## InSbO₂Te₂ [Cmmm]
PBE results
near-Fermi-level density of states (DOS, window half-width ≈ 0.2 eV): 0.304 states/eV per atom

## Si2CGe [P3m1], +4.5% shear strain between [11-20] and [1-100]
PBEsol results
theoretical E_g: 0.00 eV